At the RPBE level, a single Mo adatom on Cu(100) with Ag in a quarter of its top layer (remark: not checked against measurements; the adatom is metastable, as it's lower once it enters or rearranges the surface; the added element's arrangement is assumed) shows an adatom migration barrier for hopping in the most favourable direction of 0.413 eV and an energy barrier for the exchange mechanism with a surface atom of 0.398 eV.